According to hybrid DFT (HSE06), the (001) surface of Fe5C2 [C2/c] (4.9 Å film) has a net moment of 1.84 μB/atom.

According to DFT-PBEsol, a (0001)-oriented surface of intermetallic MnNi₃ [R3̄m] (16.2 Å film) has a net moment of 1.19 μB/atom.

According to DFT (r2SCAN), a (001)-oriented surface of Br4 Cl2 Re1 Tl2 [C2/m] (5.9 Å film) (remark: not the ground state) has a net moment of 0.33 μB/atom.

At the hybrid DFT (HSE06) level, intermetallic CoFe₃Ni₈ [Fmmm] shows a net moment of 1.44 μB/atom.

At the DFT-PBEsol level, a (110)-oriented surface of intermetallic Fe₂Ir₃Zn [P4/mmm] (3.8 Å film) shows a net moment of 0.84 μB/atom.

At the DFT (r2SCAN) level, a (112̄0)-oriented surface of intermetallic LaCo₂ [P6/mmm] (9.7 Å film) shows a net moment of 0.81 μB/atom.

According to hybrid DFT (HSE06), a (100)-oriented surface of Cd4 Mn1 S4 Se1 [I4̄] (18.3 Å film) has a net moment of 0.50 μB/atom.

According to DFT-PBEsol, a (100)-oriented surface of hafnium zirconium vanadium nitride Hf₂Zr₂VN₅ [C2/m] (13.7 Å film) has a net moment of 0.04 μB/atom.

According to DFT (LDA), intermetallic Co₅Pd₃ [P3m1] has a net moment of 1.16 μB/atom.

According to HISS, a sheet of Ti2VSe6 [C2/m] (2 layers) has a net moment of 0.17 μB/atom.

At the HSE12s level, MnRuCoSn [F-43m] shows a net moment of 1.35 μB/atom.

At the r2SCAN+rVV10 level, the (100) surface of Rb2NiBr5 [I4mm] (7.4 Å film) shows a net moment of 0.12 μB/atom.